Calculated properties

K2AgVSe4 (Fddd, No. 70) / r2SCAN and r2SCAN+rVV10 (remark: has imaginary modes) / ion-clamped dielectric constant: 5.49 / vibrational part of the static dielectric constant: 2.86 / RI: 2.34 / linear birefringence: 0.335 / reflectivity below the band gap: 0.161 / electronic polarizability: 32.0 Å³ per formula unit
K3SiF7 (P4/mbm, No. 127) / r²SCAN (remark: without LO-TO splitting) / highest phonon wavenumber at q = 0 (without LO–TO splitting): 779 cm⁻¹